Formula  Space group  System  Functional  Remark  Result
FrKI2 (francium potassium iodide)  R-3m  ε_biax = -3% in the (0001) plane  HSE06  -  computed smallest direct gap 4.551 eV
MgSn2ZnSe4 (magnesium tin zinc selenide)  P-42m  -  HSEsol  -  computed band gap 0.4 eV
RuSi2  P4/mmm  -  LDA  -  density of states within about 0.2 eV of the Fermi level 0.273 states/eV per atom; mean Fermi velocity 4.408 10⁵ m/s
TaTiN2  Pmc21  -  PBEsol  without LO-TO splitting  top optical phonon 616 cm-1
Rb2HgSnTe4 (rubidium mercury tin telluride)  I-42m  -  HSE06  -  computed smallest direct gap 1.064 eV
In3Ge (indium germanide)  I4/mmm  -  optB88-vdW  doubtful  density of states within about 0.2 eV of the Fermi level 0.487 states/eV per atom
LiScAuAl  F-43m  -  WC  -  mean electron mass 0.80 m_e
KGaPH  P3m1  -  PBEsol  -  elastic constant C33 41.44 GPa; elastic constant C44 24.36 GPa; Poisson's ratio (Hill average) 0.223; longitudinal speed of sound in a polycrystal 4.973 km/s; transverse speed of sound in a polycrystal 2.968 km/s; elastic Debye temperature 363.1 K
intermetallic In2GaBi3  Cm  -  HSE06  -  density of states within about 0.2 eV of the Fermi level 0.376 states/eV per atom
SnSiC  P-3m1  -1.5% uniaxial strain along [1-100]  HSE06  -  volume 17 Å³/atom
intermetallic HfZrZn2  Fm-3m  -  r2SCAN  -  volume 18 Å³/atom
MnCo2CuN (manganese cobalt copper nitride)  P4/mmm  -  PBEsol  -  density of states within about 0.2 eV of the Fermi level 0.961 states/eV per atom; spin polarisation near the Fermi level -16.38 %; largest spin moment on one atom 2.115 μB
intermetallic AlVPd2  P4/mmm  -  HSE06  without LO-TO splitting  top optical phonon 317 cm-1
Ba2CN2BrI  Cm  under an applied pressure of 1.5 GPa  HSE06  -  computed band gap 5.0 eV
ZrVP (zirconium vanadium phosphide)  I4/mmm  -  SevenNet-l3i5 (machine-learned potential)  without LO-TO splitting  top optical phonon 403 cm-1
CaAlGa3O7 (calcium aluminum gallium oxide)  P1  -  HSE06  -  lattice constant a 5.580 Å; lattice constant b 7.941 Å; lattice constant c 7.959 Å; density 4.039 g/cm³; mean distance to the nearest neighbour 1.835 Å; shortest distance from O to its first shell of neighbours 1.729 Å